MgZn5S2Se4 (Cm), neutral Zn vacancy (site 3 of 5), 24-atom cell, from the pure elements by vdW-DF2 (remark: doubtful: it includes the strain energy of another functional's geometry) → formation enthalpy 3.55 eV
tetragonal RhIrLaSb2 (P4/nmm), neutral antimony vacancy (V_Sb) (5-fold site), 30-atom cell, chemical potentials of the pure elements by r2SCAN → formation enthalpy 4.23 eV
tetragonal Al2CuPt2 (P4/mbm), neutral copper vacancy (V_Cu), 30-atom cell, chemical potentials of the pure elements by vdW-DF-cx (remark: doubtful: it includes the strain energy of another functional's geometry) → formation enthalpy 0.71 eV
Ni2Cu5Al (Pbam), neutral Cu vacancy (site 3 of 3), 32-atom cell, from the pure elements by WC (remark: doubtful: it includes the strain energy of another functional's geometry) → formation enthalpy 1.57 eV
Zr6PdIn (Pm-3), neutral Zr-on-In antisite, 32-atom cell, from the pure elements by MS-PBEl (remark: doubtful: it includes the strain energy of another functional's geometry) → formation enthalpy 1.59 eV
trigonal Ga3In3P2As4 (P3m1), neutral indium vacancy (V_In) (next to 1 As and 3 P), 48-atom cell, chemical potentials of the pure elements by HSE06 (remark: doubtful: it includes the strain energy of another functional's geometry) → formation enthalpy 4.60 eV
monoclinic Al2GaIn3P6 (Pm), neutral aluminum vacancy (V_Al) (site 2 of 2), 24-atom cell, chemical potentials of the pure elements by revTPSS (remark: doubtful: it includes the strain energy of another functional's geometry) → formation enthalpy 4.68 eV
trigonal ZnSrLiF6 (P312), neutral fluorine vacancy (V_F), 27-atom cell, chemical potentials of the pure elements by rev-vdW-DF2 (remark: doubtful: it includes the strain energy of another functional's geometry) → formation enthalpy 0.56 eV
tetragonal CdCsCl2Br (P4/mmm), neutral chlorine vacancy (V_Cl), 40-atom cell, chemical potentials of the pure elements by r2SCAN (remark: doubtful) → formation enthalpy 3.02 eV
trigonal Cu3CsS2 (P-3m1), neutral cesium vacancy (V_Cs), 36-atom cell, chemical potentials of the pure elements by MACE-MPA-0+D3(BJ) (machine-learned potential) → formation enthalpy 3.09 eV
rhombohedral V3TiO6 (R3m), neutral titanium on the vanadium site (Ti_V) (site 3 of 3), 30-atom cell, chemical potentials of the pure elements by r2SCAN (remark: doubtful) → formation enthalpy -1.46 eV
monoclinic Al4Ga4N5As3 (Cm), neutral gallium on the arsenic site (Ga_As) (next to 4 Ga), 32-atom cell, chemical potentials of the pure elements by HSE06 (remark: doubtful: it includes the strain energy of another functional's geometry) → formation enthalpy 1.59 eV
cubic AuLi2Ge (F-43m), neutral gold on the lithium site (Au_Li) (next to 4 Ge and 4 Li), 32-atom cell, chemical potentials of the pure elements by PBEsol → formation enthalpy 0.97 eV
InAl2N3 (R3), neutral Al vacancy (site 2 of 2), 24-atom cell, from the pure elements by r2SCAN+D4 → formation enthalpy 9.69 eV
monoclinic CdAgKS2 (P2/c), neutral cadmium vacancy (V_Cd), 30-atom cell, chemical potentials of the pure elements by HSE06 → formation enthalpy 2.75 eV
rhombohedral CsICl6 (R-3m), neutral iodine vacancy (V_I), 32-atom cell, chemical potentials of the pure elements by HSE06 (remark: doubtful: it includes the strain energy of another functional's geometry) → formation enthalpy 5.32 eV
triclinic AuSbS2 (P-1), neutral sulfur vacancy (V_S) (site 2 of 2), 32-atom cell, chemical potentials of the pure elements by rVV10 → formation enthalpy 1.48 eV
monoclinic GaIn2As3 (Pm), neutral indium on the gallium site (In_Ga) (site 1 of 2), 24-atom cell, chemical potentials of the pure elements by r2SCAN → formation enthalpy 0.11 eV
monoclinic Zn7Co5Ca (C2), neutral cobalt vacancy (V_Co) (next to 3 Co and 7 Zn), 26-atom cell, chemical potentials of the pure elements by r2SCAN → formation enthalpy 1.55 eV
rhombohedral Nb3C2 (R-3c), neutral niobium vacancy (V_Nb), C-rich case, periodic cell with 40 atoms by MACE-MPA-0 (machine-learned potential) → formation enthalpy 3.31 eV
La7YCo3 (P3), neutral Co vacancy, 33-atom cell, from the pure elements by HSE06 (remark: doubtful: it includes the strain energy of another functional's geometry) → formation enthalpy -0.63 eV
rhombohedral Al3GaAs2Sb2 (R3m), neutral gallium on the antimony site (Ga_Sb) (next to 3 Al and 1 Ga), 32-atom cell, chemical potentials of the pure elements by rVV10 (remark: doubtful: it includes the strain energy of another functional's geometry) → formation enthalpy 0.96 eV
Y2H2BrI3 (P3m1), neutral Ar interstitial, 32-atom cell, from the pure elements by PET-OMat-S (machine-learned potential) (remark: doubtful: it includes the strain energy of another functional's geometry) → formation enthalpy 1.87 eV
tetragonal Ca2SrBa9 (P4/mmm), neutral barium vacancy (V_Ba) (next to 4 Ba and 4 Ca), 24-atom cell, chemical potentials of the pure elements by PBEsol → formation enthalpy 1.26 eV
tetragonal Pd8Rh (I4/mmm), neutral hydrogen interstitial (H_i), Rh-rich case, periodic cell with 27 atoms by SCAN+rVV10 (remark: doubtful: it includes the strain energy of another functional's geometry) → formation enthalpy -0.11 eV
hexagonal Sn3RhIr2Mg3 (P-62m), neutral tin vacancy (V_Sn), 27-atom cell, chemical potentials of the pure elements by PET-OMAD-S (machine-learned potential) → formation enthalpy 2.16 eV
Co2AuS4 (I41/amd), neutral Au vacancy, 28-atom cell, from the pure elements by optB88-vdW (remark: doubtful: it includes the strain energy of another functional's geometry) → formation enthalpy 0.58 eV
tetragonal Sc4PS4 (I4/m), neutral sulfur vacancy (V_S), 36-atom cell, chemical potentials of the pure elements by HSE06 (remark: doubtful: it includes the strain energy of another functional's geometry) → formation enthalpy 4.50 eV
Ta3Nb3AsP5 (P1), neutral Nb-on-P antisite (site 2 of 5), 48-atom cell, from the pure elements by r2SCAN → formation enthalpy 4.83 eV
monoclinic Ge7Si9 (Cm), neutral silicon vacancy (V_Si) (site 7 of 9), Ge-rich case, periodic cell with 48 atoms by PBEsol (remark: doubtful: it relaxed to a cell whose proportions differ from the given one's by over 8%) → formation enthalpy 3.19 eV
cubic HfYBa2O6 (Fm-3m), neutral barium vacancy (V_Ba), 40-atom cell, chemical potentials of the pure elements by SevenNet-0 (machine-learned potential) → formation enthalpy 7.90 eV
rhombohedral Sn4Ni2Pt (R-3m), neutral interstitial tin (Sn_i), 28-atom cell, chemical potentials of the pure elements by HSE06 (remark: doubtful: it includes the strain energy of another functional's geometry) → formation enthalpy 2.07 eV